First-principles data

P63/mmc PtSn(10-10) on Pnma LaScO3(100); r2SCAN+rVV10; shortest nearest-neighbour distance across the interface 2.13 Å; dipole-induced potential shift at the interface 1.51 eV
fcc Pt(111) on top of tetragonal CaO2(001); r2SCAN+rVV10; shortest nearest-neighbour distance across the interface 2.78 Å; dipole-induced potential shift at the interface 1.01 eV
Fd-3m Si(111) on P3121 BiPO4(0001); r2SCAN+rVV10; shortest nearest-neighbour distance across the interface 1.70 Å
hexagonal C(0001) on top of orthorhombic GeF2(011); r2SCAN+rVV10; shortest nearest-neighbour distance across the interface 3.10 Å; dipole-induced potential shift at the interface -0.200 eV